First-principles data

- ordered Si₀.₅Ge₀.₅S₂ [#82], 1/1 superlattice: rSCAN me* 0.91 mₑ
- CdSiAsP [#24], 1/1 superlattice: mBJ me* 0.33 mₑ
- ordered Al₀.₅Ga₀.₅N [#156], 1/1 superlattice: DFT-r2SCAN me* 0.24 mₑ
- ordered ZnSe₀.₅S₀.₅ [#115], 2/2 superlattice: DFT-HSE06 me* 0.16 mₑ
- TiPt2Se3S3 [R-3], 2 + 2 superlattice: rev-vdW-DF2 (remark: doubtful) me* 1.07 mₑ
- MgZn3Hg2TeSSe4 [Cm], 1 + 1 superlattice: DFT-r2SCAN me* 0.10 mₑ
- Sr₂La₂LiCuS₂Te₄ [#12], 2/2 superlattice: DFT-r2SCAN me* 0.51 mₑ
- ReAlSi [#129]: BLYP me* 0.56 mₑ
- YScTa2Ir4Sb4 [Pm], 1 + 1 superlattice: DFT-PBEsol me* 0.62 mₑ
- ordered Sr₀.₅Ca₀.₅MoO₄ [#2], 2/2 superlattice: DFT-PBEsol me* 2.48 mₑ
- ordered MgS₀.₅Se₀.₂₅Te₀.₂₅ [#115]: GLLB-SC me* 0.31 mₑ
- Li3AgH4Se2S2 [P1], 1 + 1 superlattice: LMBJ me* 0.61 mₑ